DFT results

Within r2SCAN, MgSiAs2 [Pna21, #33] is found to have a volume of 23.5 Å³ per atom.